Q: What does DFT (r2SCAN) give for the (101̄4) surface plane of geikielite (MgTiO₃) (terminated by O over 2 O)?
A: The out-of-plane displacement of outer oxygen atoms (positive away from the slab centre) is -0.07 angstrom.